DFT results

MACE-MPA-0 (machine-learned potential) predicts that Si2GeO6 in C2 (+1.6% biaxial strain in the (010) plane, other dimensions held) has a lowest zone-center optical phonon frequency (negative if imaginary) of 105.3 cm⁻¹. PET-OMAD-S (machine-learned potential) gives cubic molybdenum(VI) oxide a bulk modulus B of 217 GPa.